First-principles data

Rb2CrH5 [No. 123]
functional: r²SCAN + SOC
Cr orbital magnetic moment (spin quantization axis along c): -0.014 μB
chromium orbital moment m_orb for S ∥ a: -0.019 μB

Cr4GaGeC2 [No. 187]
functional: r²SCAN + SOC
Ge orbital magnetic moment (spin quantization axis along c): 0.004 μB
germanium orbital moment m_orb for S ∥ a: 0.000 μB

FeRhIr4 [Pmmm]
functional: r²SCAN + SOC
orbital moment μL of Fe for b-axis magnetisation: 0.093 μB
Rh orbital magnetic moment (spin quantization axis along c): -0.015 μB

CoPt [No. 129]
functional: r²SCAN + SOC
Co orbital magnetic moment (spin quantization axis along c): 0.067 μB
Pt orbital magnetic moment (spin quantization axis along c): 0.080 μB
cobalt orbital moment m_orb for S ∥ a: 0.065 μB
platinum orbital moment m_orb for S ∥ a: 0.085 μB

MnRh5Zn2 [I4/mmm]
functional: r²SCAN + SOC
mL(Mn) with the spin axis along [0 1 0.30]: 0.022 μB
Mn orbital moment for magnetization along [0 4 −1]: 0.024 μB

Sc2VAuN [No. 123]
functional: r²SCAN + SOC
orbital moment μL of Sc for b-axis magnetisation: -0.019 μB
Sc orbital magnetic moment (spin quantization axis along c): -0.007 μB

Sc2TiCo5Si2 [No. 127]
functional: r²SCAN + SOC
Sc orbital magnetic moment (spin quantization axis along c): -0.009 μB
Si orbital magnetic moment (spin quantization axis along c): 0.000 μB
scandium orbital moment m_orb for S ∥ a: -0.009 μB
silicon orbital moment m_orb for S ∥ a: -0.002 μB

BaFe2C2 [I4/mmm]
functional: r²SCAN + SOC
Fe orbital magnetic moment (spin quantization axis along c): 0.017 μB
iron orbital moment m_orb for S ∥ a: 0.041 μB

Nb2Fe3Si [No. 194]
functional: r²SCAN + SOC
Nb orbital magnetic moment (spin quantization axis along c): 0.006 μB
Fe orbital magnetic moment (spin quantization axis along c): 0.048 μB
iron orbital moment m_orb for S ∥ a: 0.052 μB

FeNi2AuN [No. 123]
functional: r²SCAN + SOC
Fe orbital magnetic moment (spin quantization axis along c): 0.047 μB
iron orbital moment m_orb for S ∥ a: 0.011 μB
gold orbital moment m_orb for S ∥ a: 0.026 μB

Ti2IrAl3 [No. 194]
functional: r²SCAN + SOC
Ti orbital magnetic moment (spin quantization axis along c): -0.022 μB
Ir orbital magnetic moment (spin quantization axis along c): -0.011 μB
iridium orbital moment m_orb for S ∥ a: 0.014 μB

Ti2MnPtC [P4/mmm]
functional: r²SCAN + SOC
Mn orbital magnetic moment (spin quantization axis along c): 0.028 μB
manganese orbital moment m_orb for S ∥ a: 0.000 μB

FeAu5 [C2/m]
functional: r²SCAN + SOC
mL(Fe) with the spin axis along [1 0.09 −0.33]: 0.001 μB
mL(Fe) with the spin axis along [0.14 1 0.48]: 0.003 μB

Ti4Co2Ni3 [No. 12]
functional: r²SCAN + SOC
mL(Co) with the spin axis along [−0.59 0 1]: 0.049 μB
mL(Co) with the spin axis along [1 0 0.69]: 0.048 μB

WMo2Fe [No. 65]
functional: r²SCAN + SOC
molybdenum orbital moment m_orb for S ∥ a: 0.006 μB
Fe orbital magnetic moment (spin quantization axis along c): 0.073 μB

Rb2Mo(IO3)6 [No. 148]
functional: r²SCAN + SOC
Mo orbital magnetic moment (spin quantization axis along c): -0.066 μB
molybdenum orbital moment m_orb for S ∥ a: -0.110 μB

FePd14Zn [No. 38]
functional: r²SCAN + SOC
iron orbital moment m_orb for S ∥ a: 0.065 μB
orbital moment μL of Fe for b-axis magnetisation: 0.067 μB

ordered CoGa0.5Al0.5 [No. 225]
functional: r²SCAN + SOC
Co orbital magnetic moment (spin quantization axis along c): 0.026 μB
cobalt orbital moment m_orb for S ∥ a: 0.034 μB

ScCo2IrB [No. 123]
functional: r²SCAN + SOC
Co orbital magnetic moment (spin quantization axis along c): 0.016 μB
B orbital magnetic moment (spin quantization axis along c): -0.006 μB
cobalt orbital moment m_orb for S ∥ a: 0.034 μB

FeMoCl6 [No. 163]
functional: r²SCAN + SOC
Fe orbital magnetic moment (spin quantization axis along c): 0.041 μB

Mn2TeSe2 [No. 71]
functional: r²SCAN + SOC
manganese orbital moment m_orb for S ∥ a: 0.027 μB
tellurium orbital moment m_orb for S ∥ a: 0.093 μB
selenium orbital moment m_orb for S ∥ a: 0.018 μB
Mn orbital magnetic moment (spin quantization axis along c): 0.026 μB
Te orbital magnetic moment (spin quantization axis along c): 0.077 μB
Se orbital magnetic moment (spin quantization axis along c): 0.021 μB

CrFe4 [No. 69]
functional: r²SCAN + SOC
Cr orbital magnetic moment (spin quantization axis along c): 0.003 μB

TaFe4 [No. 87]
functional: r²SCAN + SOC
Ta orbital magnetic moment (spin quantization axis along c): -0.029 μB
iron orbital moment m_orb for S ∥ a: 0.061 μB

D019 NbCo3
functional: r²SCAN + SOC
orbital moment μL of Nb for b-axis magnetisation: 0.003 μB

EuMn(CO3)2 [No. 148]
functional: r²SCAN + SOC
Eu orbital magnetic moment (spin quantization axis along c): -0.018 μB
Mn orbital magnetic moment (spin quantization axis along c): 0.001 μB
europium orbital moment m_orb for S ∥ a: -0.016 μB
manganese orbital moment m_orb for S ∥ a: 0.002 μB

ζ-Mn2N [No. 60]
functional: r²SCAN + SOC
mL(Mn) with the spin axis along [0 0.43 1]: 0.003 μB
manganese orbital moment m_orb for S ∥ a: 0.004 μB

LaCrGa5 [No. 123]
functional: r²SCAN + SOC
chromium orbital moment m_orb for S ∥ a: -0.017 μB

YFeIrGe2 [No. 119]
functional: r²SCAN + SOC
orbital moment μL of Y for b-axis magnetisation: -0.001 μB
mL(Y) with the spin axis along [1 0 −0.16]: -0.006 μB
mL(Fe) with the spin axis along [1 0 −0.16]: 0.072 μB

Nb2CrRh9 [No. 123]
functional: r²SCAN + SOC
Cr orbital magnetic moment (spin quantization axis along c): 0.000 μB
Cr orbital moment for magnetization along [110]: -0.011 μB

Sc2VCo2 [No. 15]
functional: r²SCAN + SOC
mL(Sc) with the spin axis along [0.26 0 1]: -0.002 μB
mL(V) with the spin axis along [0.26 0 1]: -0.006 μB
mL(Co) with the spin axis along [0.26 0 1]: 0.033 μB
orbital moment μL of Sc for b-axis magnetisation: -0.002 μB
orbital moment μL of Co for b-axis magnetisation: 0.027 μB

MgTaCoIr [F-43m]
functional: r²SCAN + SOC
Co orbital magnetic moment (spin quantization axis along c): 0.057 μB
Ir orbital magnetic moment (spin quantization axis along c): 0.027 μB
iridium orbital moment m_orb for S ∥ a: 0.012 μB

MnAu [No. 123]
functional: r²SCAN + SOC
Mn orbital magnetic moment (spin quantization axis along c): 0.011 μB
manganese orbital moment m_orb for S ∥ a: -0.008 μB